DFT-r2SCAN run on Al₅Ba₅P (space group P6̄m2) finished: position of the reflectivity dip = 520 nm, reflectance R(λ_dip) = 46 %
DFT-r2SCAN run on Sc₄GeCAs (space group I4mm) finished: position of the reflectivity dip = 720 nm, reflectance R(λ_dip) = 37 %
DFT-r2SCAN run on ScFePt6 (space group P4/mmm) finished: position of the reflectivity dip = 420 nm, reflectance R(λ_dip) = 60 %
r2SCAN+rVV10 run on Ag₃Te₂ (space group P4̄2₁m) finished: position of the reflectivity dip = 620 nm, reflectance R(λ_dip) = 18 %
DFT-r2SCAN run on ZnMgLaGe₂ (space group I4̄m2) finished: position of the reflectivity dip = 440 nm, reflectance R(λ_dip) = 49 %
r2SCAN+rVV10 run on BeNiLa₂I (space group P6̄m2) finished: position of the reflectivity dip = 480 nm, reflectance R(λ_dip) = 39 %
DFT-r2SCAN run on cubic Laves phase Pd₂Sr (space group Fd3̄m) finished: position of the reflectivity dip = 700 nm, reflectance R(λ_dip) = 54 %
DFT-r2SCAN run on Al₄Ni₃Co (space group P4/mmm) finished: position of the reflectivity dip = 520 nm, reflectance R(λ_dip) = 34 %
DFT-r2SCAN run on RhFe₃ (space group P4/mmm) finished: position of the reflectivity dip = 480 nm, reflectance R(λ_dip) = 52 %
DFT-r2SCAN run on IrMgSrGe₂ (space group I4̄m2) finished: position of the reflectivity dip = 670 nm, reflectance R(λ_dip) = 36 %
DFT-r2SCAN run on Al₁₈W₂Mg₃ (space group Fd3̄m) finished: position of the reflectivity dip = 490 nm, reflectance R(λ_dip) = 64 %
DFT-r2SCAN run on IrNiTi₂ (space group Fm3̄m) finished: position of the reflectivity dip = 650 nm, reflectance R(λ_dip) = 38 %